[r2SCAN-D4/SMD//B3LYP-D4 with 12 explicit outer waters] aqueous equilibrium [Ce(HO2)(H2O)7]³⁺ ⇌ [Ce(O2)(H2O)6]²⁺ + H2O + H⁺, ligand, in any protonation state: peroxide (remark: the same calculation in ωB97M-V/SMD missed its lab check; the method's mean absolute error on like measurements is 2.6 log units): pKa (25 °C) = -1.2
[LAK on r2SCAN geometries] amorphous indium zinc oxide with an atomic In:Zn ratio of 1:1, Zn atom (bonded to 5 O at 1.93 to 2.13 Å), defect-free quenched configuration #3 (remark: such values missed their lab check; a learned potential made the glass): ⁶⁷Zn quadrupolar coupling constant C_Q = 9.2 MHz